DFT results

Task: estimate the DFT-r2SCAN result for interstitial H near the interface of Al2O3 on As-terminated In0.5Ga0.5As(001) (As-terminated lower (001) surface of In<sub>0.5</sub>Ga<sub>0.5</sub>As adjoining Al<sub>2</sub>O<sub>3</sub> (interface 2), 1.3 Å into In<sub>0.5</sub>Ga<sub>0.5</sub>As, attached to 1 As when the charge is +1 and 1 As when it is -1) (remark: one site in one model; one charge is only metastable; a charge may be bound only by the small cell; the same calculation in HSE06 missed its lab check).
Answer: thermodynamic charge-state transition energy (+1/0) from the valence band top of In<sub>0.5</sub>Ga<sub>0.5</sub>As 0.58 eV